Calculated properties

Task: estimate the r²SCAN+rVV10 result for the etch step CH3Cl(g) → CH3 (on 1 Ge) + Cl (on 1 Ge) (CH3Cl breaking its C-Cl bond) on bare Ge(111), with adatoms and rest atoms (2×2) (1.66 nm² supercell) (remark: not checked against measurements).
Answer: reaction barrier measured from the adsorbed initial state 0.70 eV, relative TS energy (separated reactants = 0) 0.34 eV, backward barrier 2.42 eV and overall reaction barrier, taken as the greatest climb from any state to one after it 0.70 eV

Q: What does rev-vdW-DF2//r²SCAN+rVV10 give for the etch step (*Si)3Si(OH) + HCl(g) → (*Si)2SiCl(OH) + *SiH (HCl breaking the Si-Si back bond) on OH-passivated Si(111) with one OH per outermost Si atom (1.15 nm² supercell) (remark: r2SCAN+rVV10 missed its lab check on barriers; a higher saddle may lie on the way; a lower path may exist; the saddle covers only a later part of the step)?
A: The reaction barrier measured from the adsorbed initial state is 1.39 eV and the relative TS energy (separated reactants = 0) is 0.83 eV.

Q: What does RPBE//r²SCAN+rVV10 give for the reaction O-H* + WF6 → O-WF5* + HF (first ligand exchange) on amorphous Al2O3 with 7.2 OH per nm² (1.11 nm² cell) (remark: r2SCAN+rVV10 missed its lab check on barriers; one patch of a glass that a learned potential made; other bonds change too)?
A: The activation energy with respect to the adsorbed reactant is 0.08 eV, the saddle-point energy relative to the separated reactants is 0.24 eV, the reverse barrier height with respect to the products in their adsorbed state is 0.64 eV and the overall energy barrier including desorption (largest rise from any state to a later one) is 0.26 eV.

Task: estimate the rev-vdW-DF2//r²SCAN+rVV10 result for the ligand transfer F* + SiBr4 → Br* + SiFBr3, which hands Br to a top Al atom (originally bonded to 6 F) on α-AlF3(01-12) at its sixfold site (1.92 nm² cell) (remark: r2SCAN+rVV10 missed its lab check on barriers; the saddle may be that of another motion).
Answer: ΔE‡ relative to the initial state 0.33 eV, transition-state energy vs. reactants at infinite separation -0.16 eV and energy barrier of the back reaction from the adsorbed products 0.39 eV

Task: estimate the PBE0-D3(BJ) on r²SCAN+rVV10 geometries result for the reaction Ge-Se + HF → Ge-F + H-Se of one molecule with one Ge-Se bond in amorphous GeSe2 (at one 2.41 Å bond picked as typical, with the attacked Ge bonded to 4 Se, and the leaving Se to 2 Ge at an angle of 103° to the bond) (remark: barely checked against measurements; a learned potential made the glass; probably about 0.2 eV too low, to judge by coupled cluster on molecules; a higher saddle may lie on the way).
Answer: activation energy E_a from the lowest-energy pre-reaction state at the bond 1.42 eV

Task: estimate the HSE06-D3(BJ)//r²SCAN+rVV10 result for the reaction Ge2H5* → GeH2* + GeH3* (decomposition of an adsorbed fragment; the group's GeH3 moves to a surface Si atom that is three or more bonds from its site, and its Ge atom bonds to a surface Ge atom that is two bonds from its site) at the two atoms of one dimer (Si-Ge2H5 and Si-H) on Si0.5Ge0.5(001)-(2×1) at the Si in-plane lattice parameter (ε = −2.0%), otherwise clean (surface cell area 2.36 nm²) (remark: r2SCAN+rVV10 missed its lab check on barriers; a bare dimer is flat rather than buckled in some state; a state with two lone dangling bonds may have a lower, spin-polarized form; one random arrangement of the alloy; other bonds change too; the forward barrier counts from a state in which a bond has already changed; the surface rearranged as it relaxed).
Answer: ΔE‡ (from the start of the path) 1.59 eV and reverse reaction barrier measured from an intermediate 0.59 eV

Task: estimate the rev-vdW-DF2//r²SCAN+rVV10 result for the reaction O-H* + Si3H8 → O-SiH2(SiH3)* + SiH4 (first ligand exchange) on (101) face of α-cristobalite (SiO2) bearing 4.9 single silanols (≡Si–OH) per square nanometre (1.63 nm² surface cell) (remark: r2SCAN+rVV10 missed its lab check on barriers).
Answer: ΔE‡ relative to the adsorbed reactants 1.73 eV, relative energy of the TS (separated reactants = 0) 1.26 eV, back-reaction barrier from the surface-bound products 2.37 eV and overall energy barrier including desorption (largest rise from any state to a subsequent one) 1.73 eV

Q: What does r²SCAN+rVV10 give for the reaction N-Zr(C5H5)(NMe2)2* + NH3 + NH3 → N-Zr(C5H5)(NH2)(NMe2)* + HNMe2 + NH3 (co-reactant's ligand exchange; following N-H* + ZrCp(NMe2)3 → N-Zr(C5H5)(NMe2)2* + HNMe2; the grafted Zr is bonded to one NH of the surface) on β-Si3N4(0001) with 6.0 NH2 and 6.0 NH per nm² (1.50 nm² cell) (remark: this method missed its lab check on barriers)?
A: The ΔE‡ relative to the adsorbed reactants is 0.74 eV, the relative energy of the TS (separated reactants = 0) is 0.02 eV, the back-reaction barrier from the surface-bound products is 0.45 eV and the overall energy barrier including desorption (largest rise from any state to a subsequent one) is 0.95 eV.

Task: estimate the ωB97M-V//r²SCAN+rVV10 result for the reaction H(g) + SiH3* → SiH2* + H2(g) (abstraction by a radical) at a surface C atom on otherwise hydrogen-terminated diamond(111) (neighbouring C site occupied by H, cell area 0.88 nm²) (remark: r2SCAN+rVV10 missed its lab check on barriers).
Answer: activation energy with respect to the adsorbed reactant -0.03 eV, saddle-point energy relative to the separated reactants 0.06 eV, reverse barrier height with respect to the products in their adsorbed state 0.71 eV and overall energy barrier including desorption (largest rise from any state to a later one) 0.08 eV

Task: estimate the PBE0-D3(BJ) on r²SCAN+rVV10 geometries result for the reaction Si-O + HCl → Si-Cl + H-O of one molecule with one Si-O bond in SiOₓ (amorphous, x = 1.75, cell formula Si40O70) (for the bond with the lowest-energy transition state found) (remark: barely checked against measurements; the glass is a bond-switching model; probably about 0.2 eV too low, to judge by coupled cluster on molecules).
Answer: activation energy E_a from the lowest-energy pre-reaction state at the bond 0.58 eV

Q: What does r²SCAN+rVV10 give for the ligand transfer F* + SiCl4 → Cl* + SiFCl3, which hands Cl to a top Hf atom (originally bonded to 6 F; already with 2 Cl in place of as many F) on HfF4 surface with (100) orientation (surface unit cell of 1.52 nm²) (remark: this method missed its lab check on barriers)?
A: The reaction barrier with respect to the adsorbed reactant is 1.27 eV, the transition-state energy vs. reactants at infinite separation is 0.90 eV and the overall barrier including desorption (largest rise from any state to a later one) is 1.27 eV.

Q: What does RPBE//r²SCAN+rVV10 give for the reaction O-AlMe(OiPr)* + H2O → O-Al(OH)(OiPr)* + CH4 (co-reactant's ligand exchange; following O-H* + AlMe2(OiPr) → O-AlMe(OiPr)* + CH4; the grafted Al is bonded to two O and one OH of the surface) on monoclinic HfO2(001) bearing 7.6 bridging OH per nm² (hydroxylated) (1.06 nm² surface cell) (remark: r2SCAN+rVV10 missed its lab check on barriers; the barrier may be largely the molecule's release from another site)?
A: The ΔE‡ relative to the adsorbed reactants is 1.13 eV, the relative energy of the TS (separated reactants = 0) is 0.80 eV and the back-reaction barrier from the surface-bound products is 2.18 eV.

Q: What does r²SCAN+rVV10 give for the etch step (*Si)3CF + HF(g) → (*Si)2CHF + *SiF (HF breaking the C-Si back bond) on F-covered 4H-SiC(000-1) with one adatom bound to each topmost C (0.98 nm² supercell) (remark: this method missed its lab check on barriers; on the hexagonally stacked one of this polytype's two terraces; other bonds change too)?
A: The reaction barrier measured from the adsorbed initial state is 2.83 eV, the relative TS energy (separated reactants = 0) is 2.72 eV, the backward barrier is 0.63 eV and the overall reaction barrier, taken as the greatest climb from any state to one after it is 2.83 eV.

Task: estimate the rev-vdW-DF2//r²SCAN+rVV10 result for the etch step (*NH)2(*O)Si(OH) + HF(g) + NH3(g) → (*NH)2(*O)SiF + H2O(g) + NH3(g) (HF replacing OH, with NH3 as the proton's relay) on amorphous Si2N2O surface bearing 1.7 NH2 groups, 3.4 OH groups and 3.4 NH groups per square nanometer (Si site with initial bond lengths Si-O 1.62, 1.66 Å and Si-N 1.70, 1.73 Å, breaking the 1.62 Å bond, 1.18 nm² cell) (remark: r2SCAN+rVV10 missed its lab check on barriers; a higher saddle may lie on the way; a proton is already shared or passed in the adsorbed state; its edge-sharing tetrahedra may be unusually reactive; one patch of a glass that a learned potential made; one site of one small amorphous model; the saddle covers only a later part of the step; the surface is metastable, as it has a lower form).
Answer: reaction barrier measured from the adsorbed initial state 1.43 eV and overall energy barrier (largest increase from any state to a subsequent one, including desorption) 1.55 eV

Task: estimate the RPBE//r²SCAN+rVV10 result for the reaction Mg(C5H5)2(g) + H* → MgC5H5* + C5H6(g) (exchange with a surface group; the molecule's C atom bonds to the surface group's H atom, and the rest of the molecule stays on the surface) at a surface In atom on H-covered InN(0001) (H on three top atoms in four, 1.30 nm² cell) (remark: not checked against measurements).
Answer: kinetic barrier, largest minimum-to-TS energy rise 1.52 eV and backward barrier, largest climb from a minimum to a saddle 0.99 eV

Q: What does rev-vdW-DF2 on r²SCAN+rVV10 geometries give for the reaction Si-Si + CH3OH → Si-OCH3 + H-Si of one molecule with one Si-Si bond in a-Si:H with 10 at.% H (H12Si108 model) (typical single bond, r = 2.29 Å, attacked Si (2 H, 2 Si), leaving Si (4 Si, at 101°, 103° and 132° to the bond)) (remark: barely checked against measurements; a learned potential made the glass; other bonds change too; probably about 0.2 eV too low, to judge by coupled cluster on molecules; the highest of 2 saddles; the attacked bond doesn't fully break; a higher saddle may lie on the way)?
A: The activation energy E_a from the lowest-energy pre-reaction state at the bond is 1.57 eV.

Task: estimate the r²SCAN on r²SCAN+rVV10 geometries result for the reaction Si-C + H2S → Si-SH + H-C of one molecule with one Si-C bond in amorphous silicon oxycarbide with 9% C and no H (modelled as Si42C10O64) (at the bond with the lowest transition state found) (remark: barely checked against measurements; the glass is a bond-switching model; probably about 0.2 eV too low, to judge by coupled cluster on molecules).
Answer: activation energy E_a from the lowest-energy pre-reaction state at the bond 2.04 eV

Q: What does HSE06-D3(BJ)//r²SCAN+rVV10 give for the reaction AsH2C(CH3)3(g) + CH3* → AsHC(CH3)3* + CH4(g) (exchange with a surface group; the molecule's H atom bonds to the surface group's C atom, and the rest of the molecule stays on the surface) at a surface Ga atom on GaAs (110) surface, otherwise clean (neighbouring As site occupied by H, cell area 1.35 nm²) (remark: not checked against measurements)?
A: The activation energy with respect to the adsorbed reactant is 1.27 eV, the saddle-point energy relative to the separated reactants is -0.09 eV and the reverse barrier height with respect to the products in their adsorbed state is 1.24 eV.

Q: What does r²SCAN on r²SCAN+rVV10 geometries give for the reaction C-C + HBr → C-Br + H-C of one molecule with one C-C bond in hydrogenated amorphous carbon (a-C:H) with 36% H (modelled as C96H54) (at one 1.58 Å bond picked for a low transition state, with the attacked C bonded to 4 C, and the leaving C to 1 H and 2 C at angles of 110° and 125° to the bond) (remark: barely checked against measurements; the glass is a bond-switching model; probably about 0.2 eV too low, to judge by coupled cluster on molecules; the molecule is no longer intact at the start; a higher saddle may lie on the way)?
A: The activation energy E_a from the lowest-energy pre-reaction state at the bond is 1.85 eV.

Q: What does HSE06-D3(BJ)//r²SCAN+rVV10 give for the reaction NH3 → NH2* + H* (dissociative adsorption) on bare GaN film surface, (10-10) orientation (surface cell area 0.99 nm²) (remark: r2SCAN+rVV10 missed its lab check on barriers)?
A: The activation energy with respect to the adsorbed reactant is 0.21 eV, the saddle-point energy relative to the separated reactants is -1.41 eV and the reverse activation barrier E_a(rev) is 0.28 eV.

Task: estimate the rev-vdW-DF2//r²SCAN+rVV10 result for the etch step CF3I(g) → CF3 (near the surface, with no covalent bond to it) + I (on 2 Ni) (CF3I breaking its C-I bond) on bare NiO(100) (1.38 nm² cell) (remark: not checked against measurements; a structure isn't fully relaxed; its electronic state is in doubt; no Hubbard U).
Answer: reaction barrier with respect to the adsorbed reactant 0.76 eV, transition-state energy vs. reactants at infinite separation 0.24 eV and overall activation barrier (maximum energy increase from any state to a subsequent one) 0.77 eV

Q: What does rev-vdW-DF2//r²SCAN+rVV10 give for the reaction O-H* + WF6 → O-WF5* + HF (first ligand exchange) on hydroxylated bixbyite Y2O3(111) (3.1 bridging OH nm⁻²) (surface cell area 1.94 nm²) (remark: r2SCAN+rVV10 missed its lab check on barriers; a higher saddle may lie on the way; a more strongly bound state lies off this path; other bonds change too)?
A: The activation energy with respect to the adsorbed reactant is 1.51 eV.

Q: What does r²SCAN+rVV10 give for the etch step (*F)(*S)(*SH)ZnF → the surface without it + ZnF2(g) (ZnF2 leaving; once the site has reacted with 2 HF) on zinc blende ZnS(110), unpassivated (surface unit cell of 1.22 nm²) (remark: not checked against measurements; no saddle was found)?
A: The E_act is 1.67 eV.

Q: What does r²SCAN+rVV10 give for the reaction Si-O + CH3OH → Si-OCH3 + H-O of one molecule with one Si-O bond in OSG (SiCOH) with one methyl group per Si atom (modeled as Si22C22O33H66) (for the bond with the lowest-energy transition state found) (remark: barely checked against measurements; the glass is a bond-switching model; probably about 0.2 eV too low, to judge by coupled cluster on molecules)?
A: The activation energy E_a from the lowest-energy pre-reaction state at the bond is 1.52 eV.

Q: What does RPBE//r²SCAN+rVV10 give for the ligand transfer F* + AlCl(CH3)2 → Cl* + AlF(CH3)2, which hands Cl to a top Zr atom (originally bonded to 6 F) on ZrF4 in the amorphous phase (surface unit cell of 1.39 nm²) (remark: r2SCAN+rVV10 missed its lab check on barriers; a higher saddle may lie on the way; a lower path may exist; one site of one small amorphous model)?
A: The reaction barrier with respect to the adsorbed reactant is 0.21 eV, the transition-state energy vs. reactants at infinite separation is 0.03 eV and the energy barrier of the back reaction from the adsorbed products is 0.24 eV.

Task: estimate the rev-vdW-DF2//r²SCAN+rVV10 result for the reaction Mo(CO)6 → Mo(CO)5* + CO* (dissociative adsorption) on clean (110) surface of Ta (surface cell area 1.23 nm²) (remark: r2SCAN+rVV10 missed its lab check on barriers; a higher saddle may lie on the way; the saddle covers only a later part of the step; the saddle may be that of another motion).
Answer: activation energy with respect to the adsorbed reactant 1.79 eV and saddle-point energy relative to the separated reactants -6.89 eV

Q: What does ωB97M-V//r²SCAN+rVV10 give for the etch step *ZrF + HF(g) → *ZrF-F + H (on 1 O), where F is shared with Zr (HF splitting its H-F bond; once the site has reacted with 1 HF) on clean monoclinic ZrO2(-111) surface (surface unit cell of 1.33 nm²) (remark: not checked against measurements; a higher saddle may lie on the way; the saddle covers only a later part of the step)?
A: The ΔE‡ relative to the initial state is 0.06 eV, the transition-state energy vs. reactants at infinite separation is -1.45 eV and the overall activation barrier (maximum energy increase from any state to a subsequent one) is 0.06 eV.

Q: What does RPBE//r²SCAN+rVV10 give for the reaction C5H5* + H* → CpH (ligand's removal by adsorbed hydrogen; following CpH → C5H5* + H*) on clean (111) surface of Pt (surface cell area 1.07 nm²) (remark: not checked against measurements; its electronic state is in doubt)?
A: The E_act is 0.80 eV, the reverse barrier height with respect to the products in their adsorbed state is 0.86 eV and the overall energy barrier including desorption (largest rise from any state to a later one) is 0.80 eV.

Task: estimate the HSE06-D3(BJ)//r²SCAN+rVV10 result for the reaction H2O(g) → OH* + H* (dissociative adsorption; OH goes to the In atom and H to the P atom) at two bonded surface atoms (bare In and bare P) on clean InP(110) surface (1.47 nm² surface cell) (remark: r2SCAN+rVV10 missed its lab check on barriers).
Answer: ΔE‡ relative to the adsorbed reactants 1.61 eV, relative energy of the TS (separated reactants = 0) 0.68 eV and reverse activation energy from an intermediate 0.21 eV

Q: What does r²SCAN+rVV10 give for the ligand transfer F* + SiBr(CH3)3 → Br* + SiF(CH3)3, which hands Br to a top Zn atom (originally bonded to 4 F and 1 O) on fluorinated ZnO(10-10) in the wurtzite structure, 11.9×10¹⁴ F/cm² (surface unit cell of 1.34 nm²) (remark: this method missed its lab check on barriers; the barrier may be largely the molecule's release from another site; the surface is metastable, as it has a lower form)?
A: The reaction barrier with respect to the adsorbed reactant is 0.55 eV, the transition-state energy vs. reactants at infinite separation is -0.18 eV and the energy barrier of the back reaction from the adsorbed products is 1.15 eV.

Task: estimate the HSE06-D3(BJ)//r²SCAN+rVV10 result for the reaction O-H* + Ti(NMe2)4 → O-Ti(NMe2)3* + HNMe2 (first ligand exchange) on hexagonal La2O3(0001) hydroxylated to 10.0 OH/nm² (surface cell area 1.20 nm²) (remark: r2SCAN+rVV10 missed its lab check on barriers).
Answer: activation energy with respect to the adsorbed reactant 0.28 eV, saddle-point energy relative to the separated reactants -1.26 eV, reverse barrier height with respect to the products in their adsorbed state 0.83 eV and overall energy barrier including desorption (largest rise from any state to a later one) 0.28 eV

Q: What does ωB97M-V//r²SCAN+rVV10 give for the ligand transfer F* + SiI4 → I* + SiFI3, which hands I to a top La atom (originally bonded to 9 F) on LaF3 surface with (0001) orientation (surface unit cell of 1.33 nm²) (remark: r2SCAN+rVV10 missed its lab check on barriers; other bonds change too)?
A: The reaction barrier with respect to the adsorbed reactant is 0.43 eV, the transition-state energy vs. reactants at infinite separation is -0.41 eV, the energy barrier of the back reaction from the adsorbed products is 1.30 eV and the overall barrier including desorption (largest rise from any state to a later one) is 0.91 eV.